Relaxed structures from a DFT study of As on W's site in free-standing monolayer 2H-WSe2

They can include metastable forms and reference structures, such as a clean host or a free molecule. Learned potentials proposed many of the starting structures, and made any amorphous part.

A slab (AsSe72W35, charge +1), relaxed in HSE06:
108
Lattice="19.7233 0 0 -9.8616 17.0809 0 0 0 19" pbc="T T F"
Se 6.584 1.9 7.839
Se 9.861 1.903 7.834
Se 13.137 1.901 7.839
Se 8.22 4.748 7.837
Se 11.503 4.748 7.837
Se -1.656 4.818 7.812
Se 1.658 4.83 7.809
Se 4.936 4.753 7.839
Se 14.786 4.754 7.839
Se -3.294 7.61 7.834
Se -0.001 7.619 7.839
Se 3.294 7.614 7.833
Se 6.577 7.591 7.834
Se 9.862 7.591 7.838
Se 13.146 7.591 7.834
Se -4.921 10.427 7.834
Se -1.639 10.441 7.831
Se 1.639 10.442 7.831
Se 4.92 10.428 7.833
Se 8.214 10.43 7.839
Se 11.509 10.431 7.839
Se -6.519 13.243 7.811
Se 6.518 13.24 7.812
Se -3.264 13.271 7.839
Se 0 13.279 7.831
Se 3.265 13.273 7.839
Se -4.844 16.102 7.809
Se -1.621 16.128 7.832
Se 1.624 16.128 7.832
Se 4.852 16.106 7.813
Se 3.284 1.893 7.865
Se 16.431 1.897 7.856
Se 0.007 2.006 7.897
Se 9.861 13.282 7.851
Se -8.1 16.082 7.884
Se 8.097 16.072 7.875
W 9.863 0.005 9.5
W 8.223 2.85 9.5
W 4.939 2.853 9.5
W 11.499 2.85 9.5
W 14.781 2.853 9.5
W -1.679 2.971 9.5
W 1.665 2.988 9.5
W -3.292 5.722 9.5
W 0.002 5.723 9.5
W 3.294 5.727 9.5
W 6.578 5.699 9.5
W 9.861 5.695 9.5
W 13.145 5.699 9.5
W 4.935 8.542 9.5
W 8.216 8.536 9.5
W 11.508 8.537 9.5
W 14.788 8.54 9.5
W -1.65 8.556 9.5
W 1.649 8.557 9.5
W -6.555 11.375 9.5
W -3.277 11.375 9.5
W 0 11.387 9.5
W 3.277 11.376 9.5
W 6.554 11.373 9.5
W 9.861 11.376 9.5
W -8.135 14.136 9.5
W 8.132 14.135 9.5
W -4.905 14.223 9.5
W -1.627 14.231 9.5
W 1.628 14.232 9.5
W 4.907 14.222 9.5
W -6.433 17.029 9.5
W 6.438 17.048 9.5
As 9.837 17.035 9.501
W -3.253 17.071 9.5
W 3.255 17.072 9.5
Se 3.284 1.893 11.135
Se 16.431 1.897 11.144
Se 0.007 2.006 11.104
Se 9.861 13.282 11.149
Se -8.1 16.082 11.116
Se 8.097 16.073 11.126
Se 6.584 1.9 11.161
Se 9.861 1.903 11.166
Se 13.137 1.901 11.162
Se 8.22 4.748 11.163
Se 11.503 4.748 11.163
Se -1.656 4.818 11.188
Se 1.658 4.83 11.191
Se 4.936 4.753 11.161
Se 14.786 4.753 11.161
Se -3.293 7.61 11.167
Se -0.001 7.619 11.161
Se 3.294 7.614 11.167
Se 6.577 7.591 11.166
Se 9.862 7.59 11.163
Se 13.146 7.591 11.166
Se -4.921 10.427 11.166
Se -1.639 10.441 11.169
Se 1.639 10.442 11.169
Se 4.92 10.428 11.167
Se 8.214 10.43 11.162
Se 11.509 10.431 11.161
Se -6.519 13.243 11.189
Se 6.518 13.24 11.188
Se -3.264 13.271 11.161
Se 0 13.279 11.169
Se 3.265 13.273 11.161
Se -4.844 16.102 11.191
Se -1.621 16.128 11.168
Se 1.624 16.128 11.168
Se 4.852 16.106 11.188

A slab (AsSe72W35, net moment 1 μB), relaxed in HSE06:
108
Lattice="19.7233 0 0 -9.8616 17.0809 0 0 0 19" pbc="T T F"
Se 6.577 1.896 7.838
Se 9.86 1.901 7.837
Se 13.139 1.901 7.84
Se 16.423 1.905 7.829
Se 0.048 2.079 7.825
Se 4.934 4.747 7.84
Se 8.218 4.745 7.839
Se 11.501 4.747 7.836
Se -1.657 4.79 7.834
Se 1.661 4.845 7.812
Se 14.785 4.751 7.84
Se -3.29 7.603 7.831
Se -0.005 7.619 7.835
Se 3.293 7.615 7.833
Se 6.577 7.59 7.836
Se 9.861 7.591 7.839
Se 13.145 7.592 7.837
Se -4.915 10.422 7.834
Se -1.638 10.44 7.833
Se 1.638 10.442 7.832
Se 4.914 10.421 7.833
Se 8.218 10.434 7.84
Se 11.508 10.437 7.838
Se -6.509 13.236 7.816
Se 6.496 13.219 7.812
Se -3.26 13.27 7.836
Se 0.001 13.28 7.833
Se 3.261 13.275 7.836
Se 8.084 15.999 7.825
Se -4.856 16.1 7.816
Se -1.622 16.126 7.834
Se 1.632 16.129 7.832
Se 4.885 16.121 7.835
Se 3.268 1.881 7.874
Se 9.867 13.311 7.875
Se -8.123 16.077 7.886
W 9.868 0 9.5
W 16.359 0.004 9.501
As 19.224 0.289 9.503
W 4.935 2.846 9.5
W 8.218 2.846 9.5
W 11.499 2.852 9.499
W 14.785 2.851 9.5
W 18.038 2.912 9.5
W 1.662 3.002 9.5
W -3.297 5.72 9.499
W 0.004 5.732 9.5
W 3.298 5.731 9.5
W 6.576 5.696 9.5
W 9.861 5.694 9.5
W 13.141 5.696 9.499
W -4.928 8.535 9.5
W 4.932 8.539 9.5
W 8.216 8.538 9.5
W 11.505 8.541 9.5
W -1.649 8.552 9.499
W 1.645 8.556 9.5
W -6.549 11.362 9.5
W -3.274 11.375 9.5
W 0.001 11.387 9.5
W 3.275 11.378 9.5
W 6.547 11.359 9.5
W 9.864 11.384 9.5
W 8.092 14.14 9.501
W -8.1 14.183 9.499
W -4.893 14.212 9.5
W -1.627 14.228 9.5
W 1.63 14.233 9.5
W 4.899 14.211 9.5
W -6.472 17.005 9.499
W -3.253 17.072 9.5
W 3.26 17.076 9.5
Se 3.268 1.881 11.125
Se 9.867 13.311 11.125
Se -8.125 16.078 11.11
Se 6.578 1.896 11.161
Se 9.86 1.901 11.162
Se 13.139 1.901 11.16
Se 16.423 1.906 11.171
Se 0.047 2.081 11.178
Se 4.934 4.747 11.16
Se 8.218 4.745 11.161
Se 11.501 4.747 11.163
Se -1.657 4.791 11.165
Se 1.661 4.846 11.188
Se 14.785 4.752 11.16
Se -3.29 7.603 11.168
Se -0.005 7.619 11.164
Se 3.293 7.615 11.166
Se 6.577 7.59 11.164
Se 9.861 7.591 11.161
Se 13.145 7.592 11.162
Se -4.915 10.422 11.166
Se -1.638 10.44 11.167
Se 1.638 10.442 11.167
Se 4.913 10.421 11.167
Se 8.218 10.434 11.16
Se 11.508 10.436 11.162
Se -6.509 13.236 11.183
Se 6.496 13.219 11.188
Se -3.26 13.269 11.164
Se 0.001 13.28 11.167
Se 3.26 13.275 11.164
Se 8.082 15.999 11.178
Se -4.856 16.1 11.183
Se -1.622 16.126 11.165
Se 1.632 16.129 11.168
Se 4.884 16.12 11.166

A slab (AsSe72W35, charge -1), relaxed in r2SCAN+rVV10:
108
Lattice="19.7951 0 0 -9.8975 17.143 0 0 0 19" pbc="T T F"
Se 6.603 1.904 7.833
Se 9.898 1.905 7.831
Se 13.193 1.904 7.834
Se -1.659 4.822 7.816
Se 1.659 4.822 7.817
Se 4.949 4.766 7.832
Se 8.249 4.761 7.831
Se 11.547 4.761 7.831
Se 14.847 4.765 7.832
Se -3.301 7.636 7.824
Se 0 7.642 7.827
Se 3.302 7.636 7.824
Se 6.599 7.617 7.832
Se 9.898 7.617 7.832
Se 13.196 7.617 7.832
Se -4.938 10.466 7.827
Se -1.644 10.476 7.826
Se 1.645 10.476 7.826
Se 4.938 10.466 7.827
Se 8.247 10.472 7.836
Se 11.548 10.472 7.836
Se -6.558 13.296 7.823
Se -3.276 13.315 7.83
Se 0 13.324 7.827
Se 3.276 13.315 7.83
Se 6.558 13.296 7.824
Se 9.898 13.336 7.838
Se -8.064 16.14 7.816
Se 8.063 16.14 7.817
Se -4.861 16.159 7.814
Se -1.627 16.181 7.824
Se 1.627 16.181 7.825
Se 4.86 16.158 7.815
Se 3.286 1.903 7.853
Se 16.511 1.901 7.855
Se 0 1.972 7.889
W -1.64 2.944 9.493
W 1.643 2.942 9.492
W 4.948 2.859 9.495
W 8.251 2.857 9.495
W 11.545 2.857 9.495
W 14.848 2.859 9.495
W -3.306 5.749 9.494
W 3.306 5.749 9.494
W 6.6 5.713 9.495
W 9.898 5.713 9.496
W 13.196 5.713 9.495
W 0 5.751 9.493
W -4.946 8.573 9.496
W -1.651 8.584 9.495
W 1.652 8.584 9.495
W 4.947 8.573 9.496
W 8.248 8.567 9.497
W 11.547 8.567 9.497
W -6.578 11.408 9.498
W -3.288 11.416 9.496
W 0 11.426 9.496
W 3.288 11.416 9.497
W 6.578 11.407 9.498
W 9.898 11.425 9.499
W -8.181 14.225 9.5
W 8.182 14.225 9.5
W -4.914 14.263 9.498
W -1.634 14.279 9.496
W 1.635 14.279 9.497
W 4.913 14.263 9.498
As 9.899 16.514 9.504
W -6.461 17.115 9.497
W -3.256 17.129 9.496
W 0 17.139 9.496
W 3.256 17.129 9.496
W 6.461 17.112 9.498
Se 3.285 1.905 11.136
Se 16.512 1.904 11.135
Se 0 1.967 11.092
Se 6.603 1.905 11.157
Se 9.898 1.906 11.16
Se 13.193 1.905 11.158
Se -1.657 4.821 11.17
Se 1.658 4.82 11.169
Se 4.948 4.765 11.158
Se 8.248 4.761 11.16
Se 11.547 4.761 11.16
Se 14.847 4.765 11.158
Se -3.3 7.635 11.166
Se 0 7.64 11.161
Se 3.301 7.635 11.166
Se 6.598 7.616 11.16
Se 9.898 7.616 11.161
Se 13.197 7.616 11.16
Se -4.937 10.465 11.166
Se -1.644 10.475 11.166
Se 1.644 10.475 11.166
Se 4.937 10.464 11.167
Se 8.246 10.47 11.16
Se 11.549 10.47 11.16
Se -6.556 13.295 11.173
Se -3.275 13.315 11.164
Se 0 13.324 11.166
Se 3.275 13.314 11.164
Se 6.557 13.295 11.174
Se 9.898 13.335 11.162
Se -8.06 16.139 11.185
Se 8.059 16.138 11.186
Se -4.86 16.16 11.179
Se -1.627 16.182 11.168
Se 1.626 16.182 11.168
Se 4.859 16.159 11.18

A slab (AsSe72W35, charge -1, net moment 2 μB), relaxed in r2SCAN+rVV10:
108
Lattice="19.7951 0 0 -9.8975 17.143 0 0 0 19" pbc="T T F"
Se 6.598 1.902 7.837
Se 9.897 1.906 7.836
Se 13.192 1.906 7.838
Se 16.495 1.905 7.832
Se 0.037 2.075 7.781
Se -1.66 4.802 7.836
Se 1.659 4.843 7.807
Se 4.947 4.761 7.837
Se 8.246 4.762 7.837
Se 11.544 4.764 7.835
Se 14.843 4.765 7.838
Se -3.301 7.63 7.83
Se -0.003 7.644 7.832
Se 3.303 7.637 7.832
Se 6.599 7.618 7.834
Se 9.897 7.621 7.838
Se 13.195 7.619 7.836
Se -4.934 10.463 7.832
Se -1.643 10.477 7.831
Se 1.646 10.479 7.83
Se 4.935 10.464 7.832
Se 8.248 10.478 7.837
Se 11.549 10.478 7.837
Se -6.541 13.294 7.818
Se -3.273 13.318 7.833
Se 0.002 13.327 7.831
Se 3.276 13.324 7.832
Se 6.533 13.284 7.808
Se -8.143 16.129 7.843
Se 8.12 16.074 7.782
Se -4.885 16.161 7.818
Se -1.631 16.184 7.832
Se 1.64 16.186 7.83
Se 4.91 16.179 7.836
Se 3.277 1.879 7.87
Se 9.907 13.364 7.87
As 19.318 0.277 9.499
W -1.673 2.913 9.5
W 4.948 2.855 9.5
W 8.247 2.855 9.5
W 11.544 2.861 9.5
W 14.845 2.858 9.5
W 1.665 2.997 9.5
W -3.308 5.741 9.5
W 3.302 5.743 9.5
W 6.596 5.716 9.5
W 9.896 5.715 9.5
W 13.192 5.715 9.5
W 0.005 5.751 9.5
W -4.945 8.568 9.501
W -1.653 8.582 9.5
W 1.65 8.585 9.5
W 4.949 8.571 9.5
W 8.245 8.572 9.5
W 11.548 8.573 9.5
W -6.572 11.407 9.501
W -3.286 11.417 9.5
W 0.002 11.427 9.5
W 3.288 11.421 9.5
W 6.574 11.411 9.5
W 9.899 11.43 9.5
W -8.144 14.242 9.5
W 8.136 14.203 9.5
W -4.912 14.265 9.5
W -1.633 14.279 9.5
W 1.638 14.283 9.5
W 4.92 14.263 9.5
W -6.508 17.073 9.5
W -3.268 17.131 9.5
W 0.006 17.141 9.5
W 3.272 17.137 9.5
W 6.539 17.135 9.501
Se 3.277 1.879 11.13
Se 9.908 13.365 11.131
Se 6.597 1.902 11.163
Se 9.896 1.906 11.164
Se 13.192 1.906 11.163
Se 16.495 1.905 11.169
Se 0.038 2.076 11.219
Se -1.659 4.802 11.165
Se 1.66 4.843 11.193
Se 4.947 4.761 11.163
Se 8.246 4.762 11.163
Se 11.544 4.764 11.166
Se 14.843 4.765 11.163
Se -3.3 7.63 11.171
Se -0.003 7.644 11.168
Se 3.303 7.636 11.167
Se 6.599 7.618 11.166
Se 9.896 7.621 11.163
Se 13.195 7.619 11.165
Se -4.934 10.463 11.169
Se -1.643 10.477 11.17
Se 1.646 10.478 11.17
Se 4.935 10.464 11.168
Se 8.247 10.478 11.163
Se 11.549 10.479 11.164
Se -6.542 13.294 11.182
Se -3.273 13.318 11.168
Se 0.002 13.327 11.17
Se 3.276 13.323 11.169
Se 6.533 13.284 11.192
Se -8.144 16.131 11.155
Se 8.12 16.073 11.219
Se -4.885 16.161 11.183
Se -1.631 16.184 11.169
Se 1.639 16.186 11.171
Se 4.91 16.179 11.165

A slab (AsSe72W35, charge -1), relaxed in HSE06:
108
Lattice="19.7233 0 0 -9.8616 17.0809 0 0 0 19" pbc="T T F"
Se 6.579 1.898 7.842
Se 9.861 1.9 7.838
Se 13.144 1.899 7.841
Se 8.219 4.746 7.838
Se 11.505 4.746 7.838
Se -1.653 4.806 7.825
Se 1.653 4.805 7.826
Se 4.931 4.751 7.84
Se 14.792 4.75 7.839
Se -3.289 7.61 7.832
Se 0 7.615 7.835
Se 3.289 7.61 7.832
Se 6.575 7.591 7.839
Se 9.862 7.59 7.838
Se 13.149 7.591 7.839
Se -4.919 10.429 7.833
Se -1.638 10.44 7.833
Se 1.638 10.44 7.833
Se 4.919 10.429 7.833
Se 8.217 10.435 7.841
Se 11.508 10.434 7.841
Se -6.534 13.249 7.829
Se 6.534 13.249 7.828
Se -3.265 13.269 7.837
Se -0.001 13.278 7.834
Se 3.264 13.269 7.836
Se 9.863 13.286 7.841
Se -8.035 16.08 7.825
Se -4.845 16.102 7.822
Se -1.621 16.124 7.832
Se 1.62 16.124 7.831
Se 4.842 16.102 7.821
Se 8.033 16.08 7.823
Se 3.277 1.898 7.86
Se 16.449 1.898 7.861
Se 0 1.961 7.906
W 8.221 2.849 9.499
W 11.502 2.849 9.499
W -1.637 2.935 9.498
W 1.641 2.932 9.498
W 4.93 2.851 9.499
W 14.793 2.851 9.499
W -3.294 5.73 9.499
W 0 5.732 9.498
W 3.294 5.731 9.499
W 6.577 5.695 9.499
W 9.862 5.694 9.499
W 13.147 5.695 9.499
W -4.928 8.544 9.499
W 4.929 8.544 9.499
W 8.219 8.538 9.499
W 11.505 8.537 9.499
W -1.645 8.554 9.499
W 1.646 8.554 9.499
W -6.553 11.367 9.5
W -3.276 11.376 9.5
W 0 11.386 9.499
W 3.276 11.377 9.499
W 6.554 11.368 9.499
W 9.862 11.384 9.5
W -8.154 14.171 9.501
W -4.897 14.212 9.501
W -1.629 14.229 9.5
W 1.629 14.229 9.5
W 4.896 14.213 9.5
W 8.156 14.171 9.5
As 9.864 16.482 9.5
W -6.439 17.058 9.5
W -3.244 17.067 9.5
W -0.001 17.078 9.5
W 3.243 17.068 9.5
W 6.438 17.054 9.499
Se 3.276 1.899 11.139
Se 16.45 1.898 11.136
Se 0 1.962 11.091
Se 6.579 1.899 11.157
Se 9.862 1.9 11.161
Se 13.144 1.899 11.157
Se 8.219 4.746 11.16
Se 11.505 4.746 11.16
Se -1.653 4.806 11.172
Se 1.653 4.805 11.171
Se 4.931 4.751 11.158
Se 14.793 4.751 11.158
Se -3.289 7.61 11.166
Se 0 7.614 11.162
Se 3.289 7.61 11.166
Se 6.575 7.591 11.159
Se 9.862 7.59 11.161
Se 13.149 7.59 11.159
Se -4.919 10.428 11.166
Se -1.638 10.439 11.166
Se 1.638 10.439 11.165
Se 4.919 10.429 11.165
Se 8.216 10.434 11.158
Se 11.508 10.433 11.159
Se -6.533 13.247 11.172
Se 6.534 13.249 11.171
Se -3.264 13.268 11.164
Se 0 13.277 11.166
Se 3.264 13.268 11.163
Se 9.861 13.286 11.159
Se -8.036 16.081 11.176
Se -4.845 16.102 11.179
Se -1.621 16.124 11.168
Se 1.62 16.124 11.168
Se 4.843 16.102 11.178
Se 8.033 16.08 11.176

A slab (AsSe72W35, charge -1, net moment 2 μB), relaxed in HSE06:
108
Lattice="19.7233 0 0 -9.8616 17.0809 0 0 0 19" pbc="T T F"
Se 6.574 1.895 7.84
Se 9.86 1.899 7.839
Se 13.143 1.899 7.841
Se 16.432 1.9 7.835
Se 0.032 2.067 7.785
Se 4.929 4.745 7.84
Se 8.216 4.745 7.84
Se 11.502 4.747 7.838
Se 14.788 4.749 7.841
Se -1.654 4.783 7.839
Se 1.652 4.825 7.811
Se -3.289 7.603 7.833
Se -0.004 7.616 7.835
Se 3.29 7.609 7.836
Se 6.575 7.591 7.838
Se 9.86 7.593 7.84
Se 13.147 7.592 7.839
Se -4.916 10.425 7.835
Se -1.638 10.439 7.834
Se 1.639 10.441 7.833
Se 4.917 10.427 7.835
Se 8.217 10.44 7.84
Se 11.507 10.44 7.84
Se -6.517 13.245 7.822
Se 6.51 13.237 7.812
Se -3.262 13.27 7.836
Se 0.002 13.279 7.834
Se 3.264 13.276 7.835
Se 8.087 16.019 7.785
Se -8.112 16.071 7.849
Se -4.868 16.102 7.821
Se -1.625 16.125 7.835
Se 1.633 16.128 7.833
Se 4.892 16.122 7.84
Se 3.266 1.873 7.874
Se 9.872 13.315 7.874
As 19.262 0.267 9.499
W 4.932 2.846 9.5
W 8.217 2.845 9.5
W 14.79 2.848 9.5
W -1.672 2.901 9.5
W 11.501 2.851 9.5
W 1.656 2.984 9.5
W -3.296 5.72 9.5
W 0.004 5.73 9.5
W 3.29 5.723 9.5
W 6.572 5.695 9.5
W 9.86 5.694 9.5
W 13.143 5.695 9.5
W -4.927 8.537 9.5
W 4.93 8.541 9.5
W 8.215 8.541 9.5
W 11.506 8.542 9.5
W -1.648 8.551 9.5
W 1.643 8.554 9.5
W -6.549 11.366 9.5
W -3.274 11.376 9.5
W 0.002 11.386 9.5
W 3.275 11.38 9.5
W 6.55 11.369 9.5
W 9.863 11.387 9.5
W -8.114 14.186 9.5
W -4.894 14.213 9.5
W -1.628 14.228 9.5
W 1.632 14.232 9.5
W 4.902 14.212 9.5
W 8.106 14.155 9.5
W -6.481 17.013 9.5
W -3.256 17.069 9.5
W 0.005 17.079 9.5
W 3.26 17.075 9.5
W 6.514 17.078 9.5
Se 3.266 1.874 11.126
Se 9.871 13.315 11.127
Se 6.574 1.895 11.16
Se 9.86 1.899 11.161
Se 13.143 1.899 11.159
Se 16.433 1.9 11.165
Se 0.033 2.067 11.215
Se 4.929 4.745 11.159
Se 8.216 4.745 11.159
Se 11.502 4.747 11.162
Se 14.788 4.749 11.159
Se -1.654 4.783 11.161
Se 1.653 4.825 11.188
Se -3.289 7.603 11.167
Se -0.004 7.616 11.165
Se 3.29 7.609 11.164
Se 6.575 7.591 11.162
Se 9.86 7.593 11.159
Se 13.147 7.592 11.161
Se -4.916 10.425 11.165
Se -1.638 10.439 11.165
Se 1.639 10.441 11.166
Se 4.917 10.427 11.164
Se 8.217 10.439 11.159
Se 11.507 10.44 11.16
Se -6.517 13.245 11.179
Se 6.51 13.237 11.188
Se -3.261 13.27 11.164
Se 0.002 13.279 11.165
Se 3.264 13.276 11.165
Se 8.088 16.018 11.215
Se -8.112 16.071 11.151
Se -4.867 16.102 11.179
Se -1.625 16.125 11.165
Se 1.633 16.127 11.167
Se 4.892 16.121 11.161

A slab (AsSe72W35, charge -1), relaxed in HSE06:
108
Lattice="19.7233 0 0 -9.8616 17.0809 0 0 0 19" pbc="T T F"
Se 6.581 1.894 7.84
Se 9.863 1.897 7.839
Se 13.147 1.897 7.841
Se 16.44 1.896 7.842
Se 0.05 2.083 7.825
Se 4.936 4.748 7.842
Se 8.221 4.744 7.839
Se 11.506 4.744 7.838
Se 14.792 4.747 7.841
Se -1.653 4.797 7.828
Se 1.664 4.836 7.821
Se -3.288 7.606 7.834
Se -0.002 7.62 7.836
Se 3.294 7.615 7.831
Se 6.578 7.589 7.839
Se 9.864 7.589 7.839
Se 13.15 7.591 7.839
Se -4.915 10.427 7.833
Se -1.639 10.442 7.833
Se 1.638 10.442 7.834
Se 4.914 10.421 7.831
Se 8.218 10.431 7.842
Se 11.512 10.434 7.841
Se -6.526 13.247 7.827
Se 6.506 13.221 7.822
Se -3.267 13.273 7.836
Se -0.001 13.279 7.833
Se 3.263 13.272 7.836
Se 8.084 15.994 7.825
Se -4.874 16.109 7.827
Se -1.626 16.123 7.832
Se 1.632 16.126 7.834
Se 4.882 16.114 7.829
Se 3.284 1.887 7.861
Se 9.869 13.292 7.862
Se -8.165 16.1 7.91
As 19.207 0.297 9.5
W 4.936 2.844 9.5
W 8.222 2.847 9.5
W 11.505 2.847 9.5
W 14.792 2.847 9.5
W -1.664 2.932 9.5
W 1.691 2.978 9.5
W -3.292 5.72 9.5
W 0 5.734 9.5
W 3.3 5.738 9.5
W 6.58 5.694 9.5
W 9.864 5.692 9.5
W 13.148 5.694 9.5
W -4.925 8.54 9.5
W 4.93 8.54 9.5
W 8.22 8.535 9.5
W 11.507 8.537 9.5
W -1.646 8.555 9.5
W 1.648 8.555 9.5
W -6.545 11.362 9.5
W -3.275 11.378 9.5
W 0 11.387 9.5
W 3.277 11.376 9.5
W 6.542 11.353 9.5
W 9.866 11.383 9.5
W 8.128 14.126 9.501
W -8.14 14.192 9.5
W -4.898 14.215 9.5
W -1.63 14.228 9.5
W 1.63 14.229 9.5
W 4.897 14.213 9.5
W -6.5 17.034 9.499
W -3.251 17.067 9.5
W 0.003 17.076 9.5
W 3.262 17.072 9.5
W 6.493 17.057 9.501
Se 3.284 1.887 11.138
Se 9.869 13.292 11.139
Se -8.166 16.101 11.088
Se 6.581 1.894 11.159
Se 9.863 1.897 11.16
Se 13.147 1.897 11.159
Se 16.44 1.896 11.159
Se 0.05 2.083 11.176
Se 4.936 4.748 11.158
Se 8.221 4.743 11.161
Se 11.506 4.744 11.161
Se 14.792 4.747 11.159
Se -1.653 4.797 11.171
Se 1.664 4.836 11.178
Se -3.288 7.605 11.166
Se -0.002 7.62 11.163
Se 3.293 7.615 11.168
Se 6.578 7.589 11.161
Se 9.864 7.589 11.161
Se 13.15 7.591 11.16
Se -4.915 10.427 11.167
Se -1.639 10.442 11.166
Se 1.638 10.441 11.166
Se 4.914 10.421 11.169
Se 8.218 10.431 11.158
Se 11.512 10.434 11.159
Se -6.526 13.247 11.173
Se 6.505 13.221 11.179
Se -3.267 13.273 11.163
Se -0.001 13.279 11.166
Se 3.262 13.272 11.164
Se 8.083 15.994 11.177
Se -4.874 16.109 11.173
Se -1.626 16.123 11.167
Se 1.631 16.126 11.166
Se 4.881 16.114 11.171

A slab (AsSe72W35, charge -2, net moment 1 μB), relaxed in r2SCAN+rVV10:
108
Lattice="19.7951 0 0 -9.8975 17.143 0 0 0 19" pbc="T T F"
Se 6.599 1.901 7.839
Se 9.899 1.903 7.836
Se 13.198 1.9 7.839
Se -1.654 4.812 7.824
Se 1.655 4.809 7.826
Se 4.946 4.764 7.838
Se 8.248 4.759 7.837
Se 11.549 4.759 7.837
Se 14.851 4.762 7.838
Se -3.298 7.632 7.831
Se 0.001 7.638 7.833
Se 3.299 7.632 7.83
Se 6.598 7.618 7.837
Se 9.898 7.617 7.835
Se 13.198 7.617 7.837
Se -4.936 10.467 7.83
Se -1.644 10.476 7.83
Se 1.645 10.476 7.831
Se 4.937 10.467 7.83
Se 8.248 10.476 7.839
Se 11.549 10.476 7.839
Se -6.561 13.303 7.83
Se -3.277 13.317 7.832
Se 0.001 13.325 7.83
Se 3.278 13.317 7.832
Se 6.562 13.303 7.83
Se 9.898 13.347 7.844
Se -8.079 16.135 7.783
Se 8.079 16.135 7.784
Se -4.88 16.161 7.813
Se -1.633 16.182 7.831
Se 1.634 16.182 7.831
Se 4.879 16.16 7.813
Se 3.282 1.904 7.857
Se 16.517 1.902 7.861
Se 0 1.977 7.87
W -1.643 2.937 9.501
W 1.65 2.932 9.501
W 4.947 2.857 9.5
W 8.251 2.854 9.499
W 11.547 2.853 9.499
W 14.85 2.857 9.501
W -3.299 5.745 9.5
W 0 5.747 9.501
W 3.301 5.746 9.5
W 6.599 5.714 9.499
W 9.898 5.713 9.499
W 13.198 5.714 9.499
W -4.944 8.574 9.499
W -1.65 8.584 9.5
W 1.652 8.583 9.5
W 4.946 8.573 9.499
W 8.249 8.57 9.499
W 11.548 8.569 9.499
W -6.576 11.409 9.5
W -3.287 11.418 9.499
W 0 11.427 9.499
W 3.289 11.418 9.5
W 6.577 11.409 9.5
W 9.898 11.431 9.501
W -8.185 14.242 9.501
W 8.187 14.241 9.501
W -4.915 14.267 9.5
W -1.635 14.278 9.499
W 1.636 14.277 9.5
W 4.915 14.267 9.501
As 9.9 16.573 9.502
W -6.472 17.118 9.5
W -3.27 17.124 9.5
W 0 17.137 9.499
W 3.27 17.124 9.501
W 6.471 17.113 9.501
Se 3.283 1.904 11.143
Se 16.517 1.902 11.141
Se 0.001 1.978 11.134
Se 6.6 1.901 11.16
Se 9.898 1.903 11.163
Se 13.197 1.901 11.161
Se -1.654 4.812 11.178
Se 1.655 4.81 11.176
Se 4.947 4.763 11.161
Se 8.248 4.759 11.162
Se 11.549 4.759 11.162
Se 14.85 4.763 11.162
Se -3.299 7.633 11.169
Se 0.001 7.639 11.167
Se 3.3 7.633 11.169
Se 6.599 7.618 11.162
Se 9.898 7.617 11.163
Se 13.198 7.618 11.162
Se -4.936 10.467 11.169
Se -1.644 10.477 11.168
Se 1.645 10.476 11.168
Se 4.938 10.467 11.168
Se 8.247 10.476 11.161
Se 11.549 10.476 11.161
Se -6.561 13.302 11.171
Se -3.277 13.317 11.167
Se 0 13.325 11.169
Se 3.278 13.317 11.168
Se 6.562 13.302 11.17
Se 9.898 13.346 11.158
Se -8.079 16.136 11.217
Se 8.08 16.135 11.217
Se -4.88 16.161 11.187
Se -1.633 16.182 11.168
Se 1.633 16.181 11.168
Se 4.879 16.16 11.189
